formula & symmetry & case & functional & result \\
\hline
trigermanium tetranitride (Ge3N4) & I-43d & at 6 GPa & SevenNet-0 (machine-learned potential) & V/N 11.2 Å^3/atom \\
HfWO4 & P2_1 & - & DFT (PBE) & longest Hf–neighbour distance in the first coordination sphere 2.238 Å \\